r2SCAN on r2SCAN+rVV10 geometries run on clean Cu(111), surface Cu atom (bonded to 2 H and 9 Cu; 0.1 Å above the adsorbate-free surface's top heavy atom) beside the adsorbed product of the step SiH2* → SiH* + H* (earlier: SiH4 dissociates at its bond to H, then the fragment gives H to the face), adsorbed at an areal density of 1.14/nm² (remark: the product may have lower forms) finished: Cu Bader charge (ground state) = 0.17 e, Bader charge of Cu with the core hole (hole charge included) = 0.68 e